chalcopyrite LiInSe2, electrons as charge carriers
functional: HSE06+SOC
thermopower at 300 K for a doping level of 1e+18 cm⁻³: -314 μV/K
thermopower at 300 K for a doping level of 1e+19 cm⁻³: -137 μV/K
thermopower at 300 K for a doping level of 1e+20 cm⁻³: -38 μV/K

TiNb2O7 (Cm), free holes
functional: HSE06+SOC
remark: The holes are so heavy that they may hop rather than move in bands, which the calculation assumes
thermopower at 300 K for a doping level of 1e+18 cm⁻³: 780 μV/K
thermopower at 300 K for a doping level of 1e+19 cm⁻³: 582 μV/K
thermopower at 300 K for a doping level of 1e+20 cm⁻³: 382 μV/K
thermopower at 300 K for a doping level of 1e+21 cm⁻³: 170 μV/K

BaTa2N4 (Cc), free holes
functional: HSE06+SOC
thermopower at 300 K for a doping level of 1e+18 cm⁻³: 661 μV/K
thermopower at 300 K for a doping level of 1e+19 cm⁻³: 463 μV/K
thermopower at 300 K for a doping level of 1e+20 cm⁻³: 268 μV/K
thermopower at 300 K for a doping level of 1e+21 cm⁻³: 95 μV/K

orthorhombic GeS2, electrons as charge carriers
functional: r2SCAN+SOC
thermopower at 300 K for a doping level of 1e+18 cm⁻³: -633 μV/K
thermopower at 300 K for a doping level of 1e+19 cm⁻³: -435 μV/K
thermopower at 300 K for a doping level of 1e+20 cm⁻³: -238 μV/K
thermopower at 300 K for a doping level of 1e+21 cm⁻³: -61 μV/K

anti-NiAs-type NbN, electrons as charge carriers
functional: HSE06+SOC
thermopower at 300 K for a doping level of 1e+18 cm⁻³: 7 μV/K
thermopower at 300 K for a doping level of 1e+19 cm⁻³: 7 μV/K
thermopower at 300 K for a doping level of 1e+20 cm⁻³: 7 μV/K
thermopower at 300 K for a doping level of 1e+21 cm⁻³: 6 μV/K

LiCaGaF6 (P-31c), free holes
functional: HSE06+SOC
remark: The holes are so heavy that they may hop rather than move in bands, which the calculation assumes
thermopower at 300 K for a doping level of 1e+18 cm⁻³: 882 μV/K
thermopower at 300 K for a doping level of 1e+19 cm⁻³: 684 μV/K
thermopower at 300 K for a doping level of 1e+20 cm⁻³: 486 μV/K
thermopower at 300 K for a doping level of 1e+21 cm⁻³: 290 μV/K

olivine-type Mg2GeS4, electrons as charge carriers
functional: r2SCAN+SOC
thermopower at 300 K for a doping level of 1e+18 cm⁻³: -493 μV/K
thermopower at 300 K for a doping level of 1e+19 cm⁻³: -299 μV/K
thermopower at 300 K for a doping level of 1e+20 cm⁻³: -131 μV/K
thermopower at 300 K for a doping level of 1e+21 cm⁻³: -33 μV/K

β-Si3N4 (P63/m), electrons
functional: r2SCAN+SOC
thermopower at 300 K for a doping level of 1e+18 cm⁻³: -460 μV/K
thermopower at 300 K for a doping level of 1e+19 cm⁻³: -265 μV/K
thermopower at 300 K for a doping level of 1e+20 cm⁻³: -102 μV/K
thermopower at 300 K for a doping level of 1e+21 cm⁻³: -73 μV/K

TlCuZrS3 (Cmcm), electrons as charge carriers
functional: HSE06+SOC
thermopower at 300 K for a doping level of 1e+18 cm⁻³: -582 μV/K
thermopower at 300 K for a doping level of 1e+19 cm⁻³: -388 μV/K
thermopower at 300 K for a doping level of 1e+20 cm⁻³: -214 μV/K
thermopower at 300 K for a doping level of 1e+21 cm⁻³: -64 μV/K

CuVO4 (Imma), electrons
functional: HSE06+SOC
thermopower at 300 K for a doping level of 1e+18 cm⁻³: -755 μV/K
thermopower at 300 K for a doping level of 1e+19 cm⁻³: -557 μV/K
thermopower at 300 K for a doping level of 1e+20 cm⁻³: -358 μV/K
thermopower at 300 K for a doping level of 1e+21 cm⁻³: -158 μV/K

alpha-PbO2-type ZnF2, free holes
functional: r2SCAN+SOC
thermopower at 300 K for a doping level of 1e+18 cm⁻³: 852 μV/K
thermopower at 300 K for a doping level of 1e+19 cm⁻³: 653 μV/K
thermopower at 300 K for a doping level of 1e+20 cm⁻³: 456 μV/K
thermopower at 300 K for a doping level of 1e+21 cm⁻³: 266 μV/K

BiSeI (Pnma), holes
functional: HSE06+SOC
thermopower at 300 K for a doping level of 1e+18 cm⁻³: 599 μV/K
thermopower at 300 K for a doping level of 1e+19 cm⁻³: 402 μV/K
thermopower at 300 K for a doping level of 1e+20 cm⁻³: 214 μV/K
thermopower at 300 K for a doping level of 1e+21 cm⁻³: 72 μV/K